{"compound": "Ca2Rh5InGa2", "space_group": "P4/mbm", "method": "DFT-r2SCAN", "volume-normalised absorption cross-section of a small spherical particle in water over 400–700 nm [μm²/μm³]": 21, "volume-normalised absorption cross-section of a small spherical particle in water over 700–1350 nm [μm²/μm³]": 6.7}
{"compound": "CuGa6", "space_group": "Cmcm", "method": "DFT-r2SCAN", "volume-normalised absorption cross-section of a small spherical particle in water over 400–700 nm [μm²/μm³]": 5.3, "volume-normalised absorption cross-section of a small spherical particle in water over 700–1350 nm [μm²/μm³]": 1.4}
{"compound": "Ni7Pt", "space_group": "Fm-3m", "method": "DFT-r2SCAN", "volume-normalised absorption cross-section of a small spherical particle in water over 400–700 nm [μm²/μm³]": 13, "volume-normalised absorption cross-section of a small spherical particle in water over 700–1350 nm [μm²/μm³]": 3.5}
{"compound": "Sr2Sc2Si2O", "space_group": "I4/mmm", "method": "DFT-r2SCAN", "volume-normalised absorption cross-section of a small spherical particle in water over 400–700 nm [μm²/μm³]": 16, "volume-normalised absorption cross-section of a small spherical particle in water over 700–1350 nm [μm²/μm³]": 5.2}
{"compound": "AgIn6Ga2", "space_group": "C2/m", "method": "DFT-r2SCAN", "volume-normalised absorption cross-section of a small spherical particle in water over 400–700 nm [μm²/μm³]": 5.2, "volume-normalised absorption cross-section of a small spherical particle in water over 700–1350 nm [μm²/μm³]": 1.3}
{"compound": "YbPd2Si", "space_group": "Pnma", "method": "DFT-r2SCAN", "volume-normalised absorption cross-section of a small spherical particle in water over 400–700 nm [μm²/μm³]": 18, "volume-normalised absorption cross-section of a small spherical particle in water over 700–1350 nm [μm²/μm³]": 6.2}
{"compound": "Y2NiAl7", "space_group": "I41md", "method": "DFT-r2SCAN", "volume-normalised absorption cross-section of a small spherical particle in water over 400–700 nm [μm²/μm³]": 12, "volume-normalised absorption cross-section of a small spherical particle in water over 700–1350 nm [μm²/μm³]": 3.7}
{"compound": "CaYPtGa", "space_group": "Amm2", "method": "DFT-r2SCAN", "volume-normalised absorption cross-section of a small spherical particle in water over 400–700 nm [μm²/μm³]": 26, "volume-normalised absorption cross-section of a small spherical particle in water over 700–1350 nm [μm²/μm³]": 4.7}
{"compound": "Ni6Zn5Si", "space_group": "Immm", "method": "DFT-r2SCAN", "volume-normalised absorption cross-section of a small spherical particle in water over 400–700 nm [μm²/μm³]": 24, "volume-normalised absorption cross-section of a small spherical particle in water over 700–1350 nm [μm²/μm³]": 5.6}
{"compound": "EuTl2", "space_group": "P63/mmc", "method": "DFT-r2SCAN", "volume-normalised absorption cross-section of a small spherical particle in water over 400–700 nm [μm²/μm³]": 14, "volume-normalised absorption cross-section of a small spherical particle in water over 700–1350 nm [μm²/μm³]": 3.0}
{"compound": "Y2AuSn", "space_group": "Amm2", "method": "DFT-r2SCAN", "volume-normalised absorption cross-section of a small spherical particle in water over 400–700 nm [μm²/μm³]": 21, "volume-normalised absorption cross-section of a small spherical particle in water over 700–1350 nm [μm²/μm³]": 6.0}
{"compound": "Cu2Zn3", "space_group": "P-3m1", "method": "DFT-r2SCAN", "volume-normalised absorption cross-section of a small spherical particle in water over 400–700 nm [μm²/μm³]": 22, "volume-normalised absorption cross-section of a small spherical particle in water over 700–1350 nm [μm²/μm³]": 2.6}
{"compound": "La3IrSn3Ge2", "space_group": "P-62m", "method": "DFT-r2SCAN", "volume-normalised absorption cross-section of a small spherical particle in water over 400–700 nm [μm²/μm³]": 12, "volume-normalised absorption cross-section of a small spherical particle in water over 700–1350 nm [μm²/μm³]": 5.3}
{"compound": "ScGe3", "space_group": "Pm-3m", "method": "DFT-r2SCAN", "volume-normalised absorption cross-section of a small spherical particle in water over 400–700 nm [μm²/μm³]": 8.7, "volume-normalised absorption cross-section of a small spherical particle in water over 700–1350 nm [μm²/μm³]": 2.3}
{"compound": "RaAs3", "space_group": "C2/m", "method": "r²SCAN+rVV10", "volume-normalised absorption cross-section of a small spherical particle in water over 400–700 nm [μm²/μm³]": 7.5, "volume-normalised absorption cross-section of a small spherical particle in water over 700–1350 nm [μm²/μm³]": 1.9}
{"compound": "Nb14WGa", "space_group": "P4/mmm", "method": "DFT-r2SCAN", "volume-normalised absorption cross-section of a small spherical particle in water over 400–700 nm [μm²/μm³]": 13, "volume-normalised absorption cross-section of a small spherical particle in water over 700–1350 nm [μm²/μm³]": 3.3}